Calculated properties

PBEsol run on tetragonal Cu2HfSe4Zn (I-42m, tetragonal), under 4 GPa finished: volume = 21.3 Å³ per atom
PBE+D3(BJ) run on tetragonal CuIn2 (I4/mmm, tetragonal) finished: formation energy = 0.11 eV per atom
AM05 run on orthorhombic strontium hafnate (SrHfO3) (Imma, orthorhombic), uniaxial [100] strain of -1% finished: energy relative to the unstrained cell = 1.051 meV/atom, uniaxial stress, positive in tension = -2.496 GPa
revPBE run on monoclinic Ge2NiPt3Si2 (Pm, monoclinic) finished: density of states within about 0.4 eV of the Fermi level = 0.310 states/eV per atom
PBE+D3(BJ) run on hexagonal STeW (P63mc, hexagonal) finished: formation energy = -0.47 eV per atom
PBE run on orthorhombic CaFe2Te4 (Imma, orthorhombic) finished: magnetic moment = 0.00 μB per atom
PBEsol run on monoclinic Co2CrO6Pd3 (C2/m, monoclinic), -1.5% biaxial strain parallel to (001) finished: density of states within about 0.4 eV of the Fermi level = 0.392 states/eV per atom, spin polarisation near the Fermi level = 19.73 %, largest spin moment on one atom = 2.125 μB, energy relative to the unstrained cell = 5.103 meV/atom, mean in-plane stress, positive in tension = -5.399 GPa
r²SCAN run on trigonal LuO6ScTi2 (P-3m1, trigonal) finished: magnetic moment = 0.06 μB per atom
MACE-MPA-0 (machine-learned potential) run on monoclinic ordered Ga1.5Al0.5O3 (Cm, monoclinic), uniaxial [001] strain of -0.75% finished: volume = 10.6 Å³ per atom
LDA run on double perovskite strontium copper tellurate (remark: doubtful: the gap is so narrow that the bands may be crossed or inverted) finished: calculated band gap = 0.13 eV
PBEsol run on In4SbAs3 (P-43m) finished: formation energy = -0.15 eV per atom
PBEsol run on orthorhombic CGeSeZn (I212121, orthorhombic), under 10 GPa finished: volume = 15.3 Å³ per atom